4H-silicon carbide, silicon-site tantalum, 4H polytype, charge -1, spin 1, on the quasi-cubic site of Si, about C3v symmetry, nucleus: Si with 4 C at 1.84 to 1.92 Å, 2.89 Å from the atom with the most spin, mean of 3 alike / PBEsol on HSE06 geometries (remark: the isotropic part lacks core polarization) / isotropic hyperfine constant a(²⁹Si) -28.4 MHz / anisotropic part b of the silicon-29 hyperfine interaction (where A∥ = a + 2b) -0.09 MHz
diamond cubic silicon in Fd-3m, pair made of a substitutional selenium impurity and a substitutional tin impurity, charge +1, spin 1/2, about C3v symmetry, nucleus: Si with 3 Si at 2.34 Å and 1 Se at 2.51 Å, with the most spin, mean of 3 alike / HSE06 (remark: probably depends on the cell's size; the isotropic part lacks core polarization) / isotropic hyperfine constant a(²⁹Si) -25.4 MHz / anisotropic part b of the silicon-29 hyperfine interaction (where A∥ = a + 2b) -13.7 MHz